At the r2SCAN level, GaAl5P6 in C2/m shows a calculated band gap of 0.0 eV.

At the PBE+D3(BJ) level, the GeSnO4 (010) surface in Cmmm (6.6 Å film) shows an electron affinity of 6.2 eV.